First-principles data

intermetallic SrIrPd (Imma) by PBEsol -> lowest optical phonon frequency at Γ (imaginary shown as negative) 98.18 1/cm
BaSrCo2O6 (P4/mmm), started as P4/m by r2SCAN -> density of states N(E) averaged over approximately EF ± 0.2 eV 0.606 states/eV per atom, spin polarization around the Fermi energy -63.66 %, maximum spin magnetic moment on a single atom 2.312 μB, relative energy E_rel (reference: P4/mmm structure) 0.00 meV atom⁻¹